The (100) surface of Zn6SeTe5 in C2 (6.4 Å film) was studied in PW91, where its CBM depth below vacuum equals 3.61 eV.

Within HSEsol, a (11-20) film of Na₂HCl (around 7 Å thick, {110} surface in the parent cubic setting, substitutional Br on the outermost Cl sites) is found to have a CBM depth below vacuum of 1.51 eV.

A (110) film of InAs (roughly 9 Å in thickness, outermost As sites occupied by Sb) was studied in LDA, where its CBM depth below vacuum equals 4.25 eV.

The (0001) surface plane of quartz (SiO₂) in No. 154 (film 5.5 angstroms in thickness) was studied in LDA, where its CBM depth below vacuum equals 5.18 eV. In experiments on SiO2 (amorphous), the electron affinity is 0.9 eV (300 K, approximate).

Within PBEsol+U, the (0001) surface plane of ilmenite NiTiO₃ in No. 148 (film 4.6 angstroms in thickness) is found to have a CBM depth below vacuum of 1.53 eV.

Within LDA, a sheet of P2Se3 in P21/c (2 layers) is found to have a CBM depth below vacuum of 3.62 eV.

A (0001) film of AgCu₃O₂ (~12 Å thick, indexed on the ordered crystal's axes, outermost O replaced by Se) was studied in PBE, where its CBM depth below vacuum equals 4.04 eV.

A sheet of BN in No. 187 (4 layers thick) was studied in rev-vdW-DF2 (remark: doubtful), where its CBM depth below vacuum equals 1.74 eV. In experiments on BN (cubic, F-43m), the electron affinity is -0.3 eV.

Within MS2, a sheet of ordered CdI₁.₅Cl₀.₅ in No. 166 (2 layers thick) is found to have a CBM depth below vacuum of 4.09 eV.

The (010) surface plane of YScO₃ in No. 11 (film 7.5 angstroms in thickness) was studied in PBEsol, where its CBM depth below vacuum equals 1.50 eV.

The (010) surface plane of Nb₂O₅ in No. 59 (film 6.4 angstroms in thickness) was studied in LDA, where its CBM depth below vacuum equals 4.24 eV. Experiment gives Nb2O5 (phase not stated) an electron affinity of 4.25 eV (from conduction band minimum versus vacuum).

The (100) surface plane of CaLaAlO₄ in No. 107 (film 9.3 angstroms in thickness) was studied in PBEsol+D3(BJ), where its CBM depth below vacuum equals 1.68 eV.

Within r2SCAN+rVV10, a sheet of ordered BiSbSe₁.₅Te₁.₅ in No. 6 (1L) (remark: doubtful) is found to have a CBM depth below vacuum of 4.73 eV.

The (112̄0) surface plane of CuGaS₂ in No. 156 (film 5.6 angstroms in thickness) was studied in PBEsol, where its CBM depth below vacuum equals 4.44 eV.

Within HSE06@PBE, the (100) surface of ZrO2 in P42/nmc (5.4 Å film) is found to have a CBM depth below vacuum of 1.48 eV. When ZrO2 (phase not stated) is measured, the electron affinity is 2.5 eV.

Within HSE06@PBE, the (110) surface plane of BeZnO₂ in No. 122 (film 6.1 angstroms in thickness) is found to have a CBM depth below vacuum of 3.31 eV.

A sheet of paraguanajuatite (Bi₂Se₃) (1L) was studied in LDA, where its CBM depth below vacuum equals 5.30 eV.

Within LDA, the (10-10) surface of wurtzite GaAs in P63mc (10.3 Å film) is found to have a CBM depth below vacuum of 4.12 eV. Experiment gives GaAs (F-43m) an electron affinity of 4.07 eV (300 K).

The (100) surface plane of ordered AlP₀.₄As₀.₆ in No. 119 (film 7.9 angstroms in thickness) was studied in LDA, where its CBM depth below vacuum equals 4.57 eV.

The (100) surface plane of ferroelectric orthorhombic HfO₂ (film 5.2 angstroms in thickness) was studied in AM05, where its CBM depth below vacuum equals 3.08 eV. In experiments on HfO2 (phase not stated), the electron affinity is 2.5 eV.

A sheet of SnO was studied in r2SCAN+rVV10 (remark: doubtful: the cells may differ in a second way, such as a distortion that only some of them made, so their differences needn't come from the stated change), where its CBM depth below vacuum equals 2.55 eV.

A (110) film of AlN (roughly 11 Å in thickness, outermost Al sites occupied by Sc) was studied in rSCAN, where its CBM depth below vacuum equals 1.79 eV.

The (010) surface plane of HfNbO₄ in No. 59 (film 7.2 angstroms in thickness) was studied in PBE, where its CBM depth below vacuum equals 3.16 eV.

Within PBE, a sheet of PbZnO₂ in No. 99 (3 layers thick) (remark: doubtful) is found to have a CBM depth below vacuum of 3.95 eV.

The (100) surface plane of ordered Ga₀.₂Al₀.₈P in No. 119 (film 3.9 angstroms in thickness) was studied in PBE, where its CBM depth below vacuum equals 3.76 eV.

Within PBE, the (112̄0) surface plane of InBP₂ in No. 160 (film 3.7 angstroms in thickness) is found to have a CBM depth below vacuum of 4.19 eV.

Within rev-vdW-DF2, a sheet of ordered GeS₀.₅Se₀.₅ in No. 11 (2 layers thick) is found to have a CBM depth below vacuum of 3.67 eV.

A sheet of 3R-MoS₂ (2 layers thick) was studied in HSE06@PBE (remark: doubtful), where its CBM depth below vacuum equals 3.77 eV. Measurements on MoS2 (P63/mmc) find an electron affinity of 4 eV.

Within LDA, the (110) surface plane of zincblende SnC (5.3 Å thick hydrogen-passivated film) is found to have a CBM depth below vacuum of 2.64 eV.

Within PBEsol, a (100) film of MgSiO₃ (thickness t ≈ 12 Å (ordered-cell indices)) is found to have a CBM depth below vacuum of 3.19 eV.

Within PBE, the (111) surface plane of diamond cubic Si in No. 227 (18.9 Å thick hydrogen-passivated film) is found to have a CBM depth below vacuum of 3.87 eV.

The (112̄0) surface plane of CuPt-ordered In₀.₅Ga₀.₅As in No. 160 (film 6.2 angstroms in thickness) was studied in PBEsol, where its CBM depth below vacuum equals 4.70 eV.